Computed values

DFT-r2SCAN run on Rh₄Sr₃Ge₄ (I4̄3m, cubic) finished: K0 = 102 GPa
DFT-r2SCAN run on BaNiHfS3 (Cmcm) finished: K0 = 80 GPa